Simulation summary

crystal	symmetry	case	functional	remark	lowest principal component of the activation elastic dipole tensor, transition state minus the orientation average of the ground state (positive if the crystal expands) [eV]	middle eigenvalue of ΔP = P_saddle − ⟨P_ground state⟩, with ⟨ ⟩ the average over orientations (positive for lattice expansion) [eV]	maximum eigenvalue of the elastic dipole difference P_saddle − ⟨Pgs⟩, with ⟨ ⟩ the average over orientations (positive = expansive) [eV]
monoclinic HfO₂	-	diffusion of interstitial Li, path: the lowest for long-range travel within one plane, charge +1	HSE06 hybrid DFT	not checked against measurements	-5.0	7.3	10.7
4H-SiC	P63mc	Na migration by the interstitial mechanism, path: the lowest for long-range travel within one plane, charge +1	DFT (PBEsol)	not checked against measurements	-4.7	-2.2	20.5